DFT results

## HfMoSn2Se8 (C2/m), ε_biax = -2.25% in the (010) plane
PBEsol+DMFT results
largest lasting moment of a d shell in the paramagnet: 1.321 μB
largest instantaneous moment of a d shell: 2.167 μB
mass enhancement of the quasiparticles: 1.950

## YCoRuGe2 (I-4m2)
HSE06 results
density of states within about 0.2 eV of the Fermi level: 0.305 states/eV per atom